Simulation summary

LDA predicts that MoPtTe4 (P-6m2) has a B_0 of 53 GPa. SevenNet-l3i5 (machine-learned potential) predicts that CaO₆PbSn₂ (P4mm, No. 99) has a volume per atom of 14.0 Å^3/atom. r2SCAN gives Si₄TaV (P2, No. 3) a density of states within about 0.4 eV of the Fermi energy of 0.357 states/eV per atom. MACE-MPA-0 (machine-learned potential) gives MgOP₄Sc₄ (P4̄3m, No. 215) a stiffness matrix element C11 of 26.55 GPa, a stiffness matrix element C12 of 112.1 GPa and a stiffness matrix element C44 of 23.67 GPa. PBE predicts that Sr2TiNbO6 (P4/mmm) (+0.5% uniaxial strain along [100]) has a density of states within about 0.2 eV of the Fermi energy of 0.205 states/eV per atom, an energy relative to the unstrained structure of 0.235 meV atom⁻¹ and a σ_uniaxial (tensile > 0) of 1.426 GPa. PBEsol gives Au₂In₂O₃S₃ (C2, No. 5) (+1% biaxial strain in the (100) plane) a maximum first-shell O–neighbour separation r_max of 2.239 Å and a strain perpendicular to the (100) plane of -1.076 %. SevenNet-0 (machine-learned potential) predicts that Co₃Ir (Pmm2, No. 25) (+3% biaxial strain in the (001) plane) has an energy relative to the unstrained structure of 14.01 meV atom⁻¹ and a half-trace of the in-plane stress tensor (compression negative) of 6.190 GPa. r2SCAN+rVV10 gives BiS₂Sb (P3m1, No. 156) a density of states within about 0.4 eV of the Fermi energy of 0.103 states/eV per atom.